InGa2SbAs2 (#156) | MACE-MPA-0 (machine-learned potential) | bulk modulus K 51 GPa
Ag2Pb3 (P-3m1) | PBE+D3(BJ) | bulk modulus K 53 GPa